Computed values

| Formula | Space group | Case | Theory | Remark | Result | experiment |
|---|---|---|---|---|---|---|
| Fe2Te | P-3m1 | - | r2SCAN+rVV10 | - | density of states within about 0.2 eV of the Fermi level 0.435 states/eV per atom; spin polarisation near the Fermi level -21.84 %; largest spin moment on one atom 2.971 μB | - |
| Cs2PdAuO4 | Amm2, No. 38 | - | HSE06 | doubtful: it includes the strain energy of another functional's geometry | formation energy -0.7 eV/atom | - |
| K2RbAuBr2 | Imm2, No. 44 | - | AM05 | - | computed band gap 3.4 eV | - |
| Co3Zn | P-6m2, No. 187 | - | MACE-MPA-0 (machine-learned potential) | - | shear modulus (Hill average) 73.34 GPa; Young's modulus (Hill average) 191.7 GPa; elastic constant C11 272.5 GPa; elastic constant C12 130.7 GPa; elastic constant C13 98.32 GPa; elastic constant C33 288.5 GPa | - |
| LiTi3O6 | R3, No. 146 | Va_Ti (q = 0) (site 2 of 3), 40 atoms per supercell | HSE06 | - | net spin moment of the cell 0.000 μB; largest spin moment on one atom 0.000 μB | - |
| Ta4Mo3 | C2/m | (100) surface, 15.2 Å film | vdW-DF3-opt1 | - | work function 4.3 eV | - |
| V3W5 | Im-3m, No. 229 | - | HSE06 | - | density of states within about 0.4 eV of the Fermi level 0.502 states/eV per atom | - |
| BaPdSiGe2 | I4mm | (100) surface, 9.0 Å film | r2SCAN+SOC | - | density of states within about 0.2 eV of the Fermi level 0.417 states/eV per atom | - |
| InB2As3 | Imm2, No. 44 | - | PET-OMat-S (machine-learned potential) | - | bulk modulus 88 GPa | - |
| Ca3Mg4Y2 | P-3m1, No. 164 | - | PET-OMAD-S (machine-learned potential) | - | formation energy 0.0 eV/atom | - |
| Ge4Si5C3 | P3m1, No. 156 | - | v2-sregTM | - | density of states within about 0.4 eV of the Fermi level 0.160 states/eV per atom | - |
| SrPtAl6 | P4/mmm, No. 123 | Va_Al (q = 0) (5-fold site), 32 atoms per supercell | SCAN+rVV10 | - | density of states within about 0.4 eV of the Fermi level 0.309 states/eV per atom | - |
| rutile (TiO2) | - | Se_O, substituted fraction x = 1/32 | HSE06 | - | computed widest gap near the Fermi level 2.572 eV; computed gap between filled and empty levels 2.572 eV | undoped TiO2 (rutile, P42/mnm): band gap 3.0 eV (direct) |
| NaH2I | P2_1/m, No. 11 | - | r2SCAN+D3(BJ) | - | computed band gap 5.3 eV | - |
| ScPdP (10-10) surface | P-62m, No. 189 | film thickness 5.7 Å | HISS | - | work function 3.1 eV | - |
| HfPt3S2Se6 | Cm, No. 8 | - | r2SCAN+D3(BJ) | - | lattice constant a 23.73 Å; lattice constant b 3.674 Å; lattice constant c 6.249 Å | - |